Compound, Space group, Theory, Result
BaIr2P2 (barium iridium phosphide), "I4/mmm, No. 139", r2SCAN, minimum over directions of the r2SCAN phonon-limited resistivity ρ at room temperature 35.97 micro-ohm cm; ρ_max/ρ_min over crystal directions in r2SCAN 1.12; Ziman resistivity ρ_e-ph at T = 77 K (r²SCAN) 6.08 micro-ohm cm; r2SCAN phonon-limited TCR at room temperature 0.37 % per K; r2SCAN Drude scattering time τ at room temperature 7.0 fs; r2SCAN plasma frequency 4.33 eV
Rb2K2Nb2O7 (rubidium potassium niobium oxide), "P-3m1, No. 164", r²SCAN+rVV10, E_form -2.4 eV atom⁻¹